Calculated properties

crystal, symmetry, case, theory, remark, result, measured
chalcopyrite AgAlS2, I-42d, +1% uniaxial strain along [001], PBEsol, -, static dielectric constant 8.3, -
CsHSe, "R3m, #160", -, r²SCAN, -, bulk modulus 10 GPa, -
AgGeSb, F-43m, -, optB88-vdW, -, density of states within about 0.2 eV of the Fermi level 0.286 states/eV per atom; mean Fermi velocity 5.844 10⁵ m/s, -
theta-Al2O3, C2/m, -1.5% uniaxial strain along [010], r²SCAN, -, lowest optical phonon at the zone centre (negative if imaginary) 193.2 cm⁻¹; mean electronic relative permittivity 2.967; long-wavelength refractive index (mean over directions) 1.722, "unstrained Al2O3 (phase not stated): electronic permittivity 3.05, refractive index 1.761 (at 589 nm)"
NbRhNi, "P6₃/mmc, #194", -, HSE06, -, calculated band gap 0.00 eV, -
K₄Na₂PBi, "P6̄m2, #187", -, HSE06, -, calculated band gap 0.44 eV, -
InAl3P2Bi2, Cmm2, -, PET-MAD-S 1.6 (machine-learned potential), -, formation energy -0.21 eV per atom, -
Ga₂AlPAs₂, "P3m1, #156", "+1.5% biaxial strain parallel to (0001), zero out-of-plane strain", HSE06, -, calculated smallest direct gap 1.801 eV, -
PtNi₄, "I4/m, #87", -4.5% axial strain in the [110] direction, MEAM (force field), without LO-TO splitting, highest zone-center phonon 278 cm⁻¹, -
Cs₂NaLiSe₂, "P4̄m2, #115", -, LDA, -, formation energy -1.19 eV per atom, -
CaCu₂SiS₄, "I4̄2m, #121", -, SevenNet-l3i5 (machine-learned potential), without LO-TO splitting, highest zone-center phonon 488 cm⁻¹, -
H₄NF-III, -, "+3% shear, axes [110] and [001]", HSE06, -, calculated band gap 8.57 eV, -
CdY₄Se₇, "Cm, #8", -, r²SCAN, -, transverse speed of sound in a polycrystal 2.338 km/s; elastic Debye temperature 263.7 K, -
Cs₂SnHgI₆, "R3̄, #148", -, r²SCAN, doubtful; without LO-TO splitting, highest zone-center phonon 105 cm⁻¹, -
Cd₃ZnTe₄, "Cm, #8", -, RS-DDH, -, calculated band gap 1.59 eV, -
Mn₂N, "P6₃/mmc, #194", -, PET-OMat-S (machine-learned potential), -, elastic constant C44 162.2 GPa; Poisson's ratio (Hill average) 0.270; longitudinal speed of sound in a polycrystal 8.758 km/s; transverse speed of sound in a polycrystal 4.914 km/s; elastic Debye temperature 789.6 K, -